Sr2PVO6 [I4/mmm] by PBE+U => magnetization M 0.00 μ_B/atom